Computed values

silicon impurity at the (11-23)[1-100] symmetric tilt boundary in hexagonal close-packed ruthenium, X_Ru substitutional at the GB, distance to GB plane 2.0 Å, one X atom per 0.83 nm² by DFT-r2SCAN (remark: this method missed its lab check) => segregation energy ΔE_seg from a bulk Ru substitutional site (negative if bound) -0.42 eV
Ti at the coincidence interface of Ru(0001) with Ti-terminated TiN(111), 1 solute per 1.01 nm², 16:13 surface unit cell match, twist angle 13.9°, TiN strain 0.3% and 0.3% by DFT-PBEsol (remark: not checked against measurements; an idealized interface, with no sites tried inside the TiN) => E_seg at the most favorable segregation site, relative to a substitutional site in bulk Ru (negative if bound) -0.20 eV